- cubic Co4IrTi [F-43m]: hybrid DFT (HSE06) density of states within about 0.4 eV of the Fermi level 0.625 states/eV per atom, spin polarisation near the Fermi level -27.13 %, largest spin moment on one atom 2.205 μB